Task: estimate the r2SCAN meta-GGA result for Bi9VO16 (space group P-4).
Answer: E_hull (compound itself excluded from the hull) 33 meV per atom

Q: What does r²SCAN+rVV10 give for MgHgCd₂Se₄ (space group I4̄2m)?
A: The E_form is -0.78 eV atom⁻¹.

Q: What does r2SCAN meta-GGA give for Ta₃AsS₆ (space group P6₃)?
A: The E_form is -0.99 eV atom⁻¹.

Task: estimate the r2SCAN meta-GGA result for Ba₂PdSn (space group Pmmn).
Answer: E_form -0.72 eV atom⁻¹

Q: What does r2SCAN meta-GGA give for TaMoC2 (space group P4/mmm)?
A: The atomic volume is 10.8 A^3/atom.

Task: estimate the HSE06 hybrid DFT result for Ag₄SnGe₃P₄H₁₂I₈Br₄ (space group P1).
Answer: crystallographic density D_x 3.62 g/cm^3 and E_hull (compound itself excluded from the hull) -1 meV per atom

Task: estimate the r2SCAN meta-GGA result for Sr₆Mn₂TiGe₃O₁₈ (space group P3̄m1).
Answer: K_0 192 GPa

Q: What does r2SCAN meta-GGA give for CsHf₃Ta₂B₁₂ (space group Pbcm)?
A: The magnetic moment per atom is 0.00 μ_B/atom.